First-principles data

r²SCAN predicts that the recoil ejection of AlF from the surface of fluorinated α-Al2O3(0001), with 15.3 bridging F per nm² (kick along the outward normal to the group AlF as a whole with ligands that it shared with its neighbours, which has 3 Al-O, 2 Al-F and 1 F-Al bonds to the surface and whose Al lies 0.84 Å below the highest atom, 1.37 nm² cell at 0 K) has a mean Bader charge of the Al bonded to it (before the kick) of 2.53 e, a mean Bader charge of the F bonded to it (before the kick) of -0.86 e and a mean Bader charge of the O bonded to it (before the kick) of -1.66 e.